DFT results

tetragonal Cs<sub>4</sub>RbCuO<sub>2</sub>Te [P4/mmm], +1.12% [110]/[001] shear strain by HSE06 -> theoretical smallest direct gap 1.977 eV, energy relative to the unstrained cell 0.080 meV/atom, shear stress 0.062 GPa
orthorhombic PbCd<sub>3</sub>Se<sub>3</sub>Te [Pmm2], under biaxial strain of -1.5% in the (010) plane by B3LYP -> theoretical smallest direct gap 2.739 eV
cubic Rb<sub>2</sub>SeCl<sub>6</sub> [Fm-3m] by vdW-DF-cx -> theoretical smallest direct gap 2.395 eV
tetragonal AlB<sub>2</sub>N<sub>2</sub>P [I-4m2], -3% axial strain in the [110] direction by sX-LDA -> theoretical smallest direct gap 1.812 eV
orthorhombic silicon disulfide [Pna2<sub>1</sub>] by CAM-B3LYP -> theoretical smallest direct gap 7.320 eV
orthorhombic BaSrCdAs<sub>2</sub> [Cmc2<sub>1</sub>] by HSE06 -> theoretical smallest direct gap 1.212 eV
orthorhombic Mg<sub>2</sub>ZnSTe<sub>2</sub> [Imm2] by MS2 -> theoretical smallest direct gap 2.087 eV
orthorhombic bismuth metasilicate [Cmc2<sub>1</sub>], under biaxial strain of -0.5% in the (100) plane by revTPSS -> theoretical smallest direct gap 2.920 eV